Computed values

Compound, System, Method, Remark, Result
SiO2/Si0.75Ge0.25(110) system with the in-plane lattice parameter fixed to that of Si, Si atom (bonded to 4 O at 1.58 to 1.76 Å; 2.4 Å from the defect's centre; 6.0 Å into the amorphous SiO2 from the other interface) at interstitial H (charge +1; 4.9 Å into the amorphous SiO2 from the interface) in a stack, r²SCAN ΔSCF on HSE06 geometries, atoms' shifts narrowly missed their lab check; one small model of the interface; a final state kept from drawing electrons into an empty level; the frozen core made Si's shifts 12% too large in test molecules, core-level Si 2p binding-energy shift (relative to the same atom without the defect) 1.99 eV
SiO2 on the basal planes of 4H-SiC, Si atom (bonded to 3 C at 1.90 to 1.95 Å and 1 Si at 2.51 Å; 1.9 Å from the defect's centre; 3.2 Å into the 4H-SiC from the interface at the Si face (0001) of 4H-SiC) at a C vacancy (charge -2; 1.3 Å into the 4H-SiC from the interface at the Si face (0001) of 4H-SiC) in a stack, r²SCAN ΔSCF on HSE06 geometries, atoms' shifts narrowly missed their lab check; one small model of the interface; the frozen core made Si's shifts 12% too large in test molecules, core-level Si 2p binding-energy shift (relative to the mean line inside the 4H-SiC without the defect) -1.88 eV